Relaxed structures from a DFT study of the gas-phase oxidative addition Ru(cymene) + PH3 → RuH(cymene)(PH2); cymene: p-cymene

They can include metastable forms and fragments. Learned potentials proposed many of the starting structures.

A free molecule (10 C, 17 H, 1 P and 1 Ru atoms, singlet), relaxed in ωB97X-D3(BJ):
29
pbc="F F F"
Ru -0.582 1.263 -0.217
C -3.671 0.476 0.83
H -4.193 0.915 -0.032
H -4.258 -0.386 1.188
H -3.641 1.229 1.63
C -2.279 0.047 0.45
C -1.955 -0.333 -0.878
H -2.716 -0.246 -1.656
C -0.626 -0.663 -1.24
H -0.377 -0.853 -2.285
C 0.416 -0.671 -0.258
C 1.832 -1.006 -0.689
H 1.911 -0.694 -1.744
C 2.905 -0.252 0.098
H 2.954 -0.589 1.146
H 2.706 0.83 0.087
H 3.896 -0.432 -0.347
C 2.042 -2.525 -0.618
H 1.294 -3.064 -1.221
H 3.043 -2.799 -0.987
H 1.954 -2.88 0.422
C 0.078 -0.421 1.101
H 0.853 -0.406 1.867
C -1.232 -0.001 1.429
H -1.451 0.325 2.448
H -1.161 2.281 -1.325
P 0.463 3.086 0.168
H 0.357 4.321 -0.496
H 1.438 3.448 1.13
